* wurtzite aluminum nitride, Ge_N defect, charge +2, spin 3/2, about C3v symmetry, nucleus: Ge with 4 Al at 2.40 to 2.44 Å, part of the defect and with the most spin: r²SCAN on HSE06 geometries ⁷³Ge quadrupolar coupling constant 9.27 MHz, spin-up minus spin-down electron count in the atom's Voronoi cell 1.383 electrons
* rutile GeO2 (P42/mnm), N on O's site next to interstitial H, charge +1, spin 1/2, about Cs symmetry, nucleus: Ge with 5 O at 1.82 to 2.05 Å and 1 N at 1.90 Å, 1.9 Å from the atom with the most spin, mean of 2 alike: PBEsol on HSE06 geometries ⁷³Ge quadrupolar coupling constant 39.1 MHz, spin-up minus spin-down electron count in the atom's Voronoi cell -0.005 electrons
* β-silicon nitride (P6_3/m, #176), Ge_Si-O_i associate, charge -1, spin 1/2, about C1 symmetry, nucleus: Ge with 4 N at 1.82 to 1.83 Å, part of the defect, 2.71 Å from the atom with the most spin: PBEsol on HSE06 geometries (remark: this charge is never the stable one) ⁷³Ge quadrupolar coupling constant 10.3 MHz, spin-up minus spin-down electron count in the atom's Voronoi cell -0.002 electrons
* quartz (silicon dioxide) (P3_221, #154), F_O-Ge_Si associate, charge 0, spin 1/2, about C1 symmetry, nucleus: Ge with 3 O at 1.75 to 1.77 Å, part of the defect and with the most spin: DD-PBE0 on HSE06 geometries ⁷³Ge quadrupolar coupling constant -9.63 MHz, spin-up minus spin-down electron count in the atom's Voronoi cell 0.559 electrons
* α-Al2O3 (R-3c), Ge on Al's site, charge -2, spin 1/2, about C3 symmetry, nucleus: Ge with 3 O at 2.05 Å, part of the defect and with the most spin: hybrid DFT (HSE06) (remark: this charge is never the stable one) ⁷³Ge quadrupolar coupling constant 155 MHz, electric field gradient asymmetry parameter 0.00, spin-up minus spin-down electron count in the atom's Voronoi cell 0.553 electrons, site-projected net spin of s character (PAW sphere) 0.005 electrons, p-orbital spin population in the atom's PAW sphere 0.391 electrons, d-orbital spin population in the atom's PAW sphere 0.004 electrons
* monoclinic gallia, Ge_Ga-Vac_Ga associate, charge -1, spin 1/2, on the Ga site with 4 O at a mean 1.84 Å and the Ga site with 4 O at a mean 1.84 Å, about Cs symmetry, nucleus: Ge with 6 O at 1.84 to 1.95 Å, part of the defect, 3.82 Å from the atom with the most spin: PBEsol on HSE06 geometries (remark: this charge is never the stable one) ⁷³Ge quadrupolar coupling constant 38.8 MHz, spin-up minus spin-down electron count in the atom's Voronoi cell -0.001 electrons